Task: estimate the r2SCAN+rVV10 result for tungsten tetraboride (WB4) in R-3m.
Answer: shear modulus 220 GPa and Young's modulus 533 GPa

Q: What does r2SCAN+rVV10 give for Cs7AsTe2 in P2_1/m?
A: The shear modulus is 5 GPa and the Young's modulus is 12 GPa.

Q: What does r2SCAN+rVV10 give for CdZnSeS in Pmc21?
A: The shear modulus is 21 GPa and the Young's modulus is 58 GPa.

Task: estimate the DFT (r2SCAN) result for Ni2ZrSn in Fm-3m.
Answer: shear modulus 54 GPa and Young's modulus 147 GPa

Task: estimate the DFT (r2SCAN) result for ScTa2N2 in R-3m.
Answer: shear modulus 137 GPa and Young's modulus 352 GPa

Task: estimate the DFT (r2SCAN) result for Rb2SrTaO3F3 in R3m.
Answer: shear modulus 35 GPa and Young's modulus 90 GPa

Task: estimate the DFT (r2SCAN) result for RuP2O6 in C2/c.
Answer: shear modulus 47 GPa and Young's modulus 119 GPa

Task: estimate the r2SCAN+U result for Ti3SnO8 in Pmma.
Answer: shear modulus 55 GPa and Young's modulus 149 GPa

Q: What does DFT (r2SCAN) give for LiMg4RhF12 in Cmm2?
A: The shear modulus is 45 GPa and the Young's modulus is 117 GPa.

Q: What does DFT (r2SCAN) give for HfNiP in Pnma?
A: The shear modulus is 97 GPa and the Young's modulus is 250 GPa.

Q: What does DFT (r2SCAN) give for CuPd7S8 in P-4?
A: The shear modulus is 34 GPa and the Young's modulus is 93 GPa.

Q: What does DFT (r2SCAN) give for SmNi2Si2 in I4/mmm?
A: The shear modulus is 77 GPa and the Young's modulus is 196 GPa.

Task: estimate the DFT (r2SCAN) result for Na3AuO2 in Ibam.
Answer: shear modulus 32 GPa and Young's modulus 82 GPa

Q: What does r2SCAN+U+rVV10 give for Cu12Al13SiO27F in Pm?
A: The shear modulus is 69 GPa and the Young's modulus is 178 GPa.

Q: What does DFT (r2SCAN) give for Fe2Rh3Pd in P4/mmm?
A: The shear modulus is 106 GPa and the Young's modulus is 274 GPa.

Task: estimate the r2SCAN+rVV10 result for MgHg3S4 in I-42m.
Answer: shear modulus 15 GPa and Young's modulus 40 GPa